Computed values

Crystal, Space group, Case, Method, Result
ScAlN2, P3m1, on the lattice of GaAlN2, DFT-HSE06, calculated smallest valence-to-conduction band gap at the same k-point 4.347 eV
Nb1 O6 Pb2 Zr1, #160, -, DFT-PBEsol, mass density 8.333 g/cm^3; average distance from each atom to its closest neighbor 2.130 Å; unit-cell parameter a 5.777 Å; c 14.37 Å; minimum Pb–neighbor distance d_min 2.577 Å
Ge1 Hf1 Si1 Zr1, #6, under biaxial strain of -1% in the (001) plane, DFT-r2SCAN, electronic DOS in a window of about ±0.2 eV centered on the Fermi energy 0.288 states/eV per atom; strain energy 2.859 meV atom⁻¹; avg. in-plane stress (+ = tension) -2.603 GPa
Cu1 Li2 N1, #156, +3% uniaxial strain parallel to [11-20], DFT-PBE, electronic DOS in a window of about ±0.2 eV centered on the Fermi energy 0.081 states/eV per atom; strain energy 2.809 meV atom⁻¹; uniaxial normal stress (compression negative) 2.618 GPa
K2CuSb, Cmcm, +2% biaxial strain in the (001) plane, DFT-PBE, calculated energy gap 1.1 eV
As2 Cd1 Sn2, #166, -, PET-MAD-S 1.6 (machine-learned potential), C44 7.54 GPa; ν (Hill average) 0.360; longitudinal acoustic velocity (polycrystalline average) 3.227 km s⁻¹; isotropic aggregate VS 1.510 km s⁻¹; θD from elastic constants 173.6 K
Al2 Ga1, #164, +3% uniaxial strain parallel to [0001], DFT-PBE, electronic DOS in a window of about ±0.2 eV centered on the Fermi energy 0.385 states/eV per atom; average electron speed at the Fermi level 14.29 10⁵ m/s; strain energy 5.847 meV atom⁻¹; uniaxial normal stress (compression negative) 3.266 GPa
Mo4 S5 Te3, #6, +2% uniaxial strain parallel to [010], PBE+D3(BJ), mean atomic volume 20 A^3/atom